KNa$_{5}$H$_{4}$F$_{2}$ in P$\bar{3}$m1 by r2SCAN+rVV10 => density 1.92 g/cm³, energy above competing phases 18 meV/atom, cohesive energy 2.65 eV/atom
mercury uranium oxide HgUO$_{4}$ in R$\bar{3}$m by r2SCAN+D4 => density 10.72 g/cm³
LiIn$_{2}$SbS$_{2}$ in I$\bar{4}$m2 by r2SCAN => density 4.41 g/cm³, energy above competing phases 89 meV/atom, cohesive energy 3.22 eV/atom
NiGe$_{3}$P$_{4}$ in I$\bar{4}$2m by r2SCAN => density 4.42 g/cm³, energy above competing phases 7 meV/atom, cohesive energy 3.90 eV/atom
strontium nickel germanide SrNi$_{4}$Ge$_{4}$ in I4/m by r2SCAN => density 7.03 g/cm³, cohesive energy 4.32 eV/atom, states at Fermi level 0.385 per eV per atom
CaHg2Cl4 in P21/c by r2SCAN+rVV10 => density 4.88 g/cm³, cohesive energy 2.82 eV/atom
Na2AgAsI6 in R-3 by r2SCAN => density 4.69 g/cm³, energy above competing phases 41 meV/atom, cohesive energy 2.24 eV/atom
In2(CN2)3 in C2/m by r2SCAN => density 3.76 g/cm³, energy above competing phases 20 meV/atom, cohesive energy 5.15 eV/atom
lithium yttrium sulfide LiYS$_{2}$ in R$\bar{3}$m by r2SCAN => density 3.25 g/cm³, energy above competing phases -46 meV/atom, cohesive energy 5.02 eV/atom
tantalum vanadium carbide TaVC$_{2}$ in P6$_{3}$/mmc by r2SCAN => density 10.57 g/cm³, cohesive energy 7.54 eV/atom, states at Fermi level 0.20 per eV per atom
Cs2CaBr4 in I4/mmm by r2SCAN+rVV10 => density 3.68 g/cm³, energy above competing phases 8 meV/atom, cohesive energy 3.58 eV/atom
strontium magnesium tin sulfide SrMgSnS$_{4}$ in I$\bar{4}$ by r2SCAN => density 3.28 g/cm³, energy above competing phases 44 meV/atom
ZnBe$_{2}$I$_{4}$Cl$_{2}$ in Ibam by r2SCAN+rVV10 => density 3.72 g/cm³, energy above competing phases 40 meV/atom, cohesive energy 2.96 eV/atom
KBr$_{2}$Cl in Pnma by r2SCAN+rVV10 => density 3.31 g/cm³, energy above competing phases -14 meV/atom, cohesive energy 2.46 eV/atom
K2PoF6 in P-31m by PBEsol => density 3.80 g/cm³
bismuth bromide BiBr$_{3}$ in C2/m by r2SCAN+rVV10 => density 5.28 g/cm³, energy above competing phases -320 meV/atom, cohesive energy 2.56 eV/atom; vs experiment: BiBr3 (P21/c): density 5720 kg/m³, or 5.72 g/cm³ (298 K), cohesive energy 1.96 eV per atom (heats of formation)
In$_{3}$AsSe$_{2}$Br$_{2}$ in Imm2 by r2SCAN+rVV10 => density 4.97 g/cm³, energy above competing phases 44 meV/atom, cohesive energy 3.10 eV/atom
InGa$_{2}$Se$_{2}$S in P1 by r2SCAN+rVV10 => density 4.89 g/cm³, energy above competing phases 18 meV/atom, cohesive energy 3.55 eV/atom
L12 ThRh$_{3}$ by r2SCAN => density 13.00 g/cm³, energy above competing phases -46 meV/atom, cohesive energy 6.30 eV/atom, states at Fermi level 0.77 per eV per atom
sodium tungsten oxide NaWO$_{3}$ in Pm$\bar{3}$m by PBEsol => density 7.27 g/cm³, states at Fermi level 0.19 per eV per atom
lithium niobate-type MgTiO$_{3}$ by PBEsol => density 3.93 g/cm³; vs experiment: MgTiO3 (hexagonal, R-3): density 3.85 g/cm³ (298 K)
copper antimonide Cu$_{3}$Sb in Cmcm by PBEsol => density 8.90 g/cm³, states at Fermi level 0.34 per eV per atom
Li$_{13}$(PNO$_{3}$)(PO$_{4}$)$_{3}$ in Pm by r2SCAN+rVV10 => density 2.48 g/cm³, energy above competing phases 30 meV/atom, cohesive energy 4.95 eV/atom
Ga2Se5 in P21 by r2SCAN+D4 => density 4.46 g/cm³, energy above competing phases 45 meV/atom
CrO$_{2}$F$_{2}$ in P$\bar{4}$2$_{1}$m by r2SCAN+rVV10 => density 2.92 g/cm³, energy above competing phases 101 meV/atom, cohesive energy 4.28 eV/atom
Ho2MgNi2 in P4/mbm by r2SCAN => density 8.00 g/cm³, energy above competing phases 8 meV/atom, states at Fermi level 0.71 per eV per atom
hafnium sulfide HfS$_{2}$ in I4$_{1}$/amd by r2SCAN => density 5.70 g/cm³, energy above competing phases 113 meV/atom, cohesive energy 5.78 eV/atom; vs experiment: HfS2 (hexagonal, P-3m1): density 6.03 g/cm³ (theoretical density)
phenakite-type Be$_{2}$GeO$_{4}$ by r2SCAN => density 3.89 g/cm³, energy above competing phases -14 meV/atom, cohesive energy 5.76 eV/atom; vs experiment: density 3.868 g/cm³ (R-3)
Ca$_{2}$IrSiCl in R3m by r2SCAN+rVV10 => density 4.93 g/cm³, energy above competing phases 1 meV/atom, cohesive energy 5.03 eV/atom
niobium rhodium antimonide NbRhSb in Pnma by r2SCAN => density 9.88 g/cm³, energy above competing phases 221 meV/atom, cohesive energy 5.19 eV/atom, states at Fermi level 0.37 per eV per atom
NdPtAsO in Pmmn by r2SCAN+rVV10 => density 10.02 g/cm³, states at Fermi level 0.329 per eV per atom
sodium aluminum germanide NaAl$_{2}$Ge in I4/mmm by r2SCAN => density 3.15 g/cm³, energy above competing phases 49 meV/atom, cohesive energy 3.18 eV/atom, states at Fermi level 0.18 per eV per atom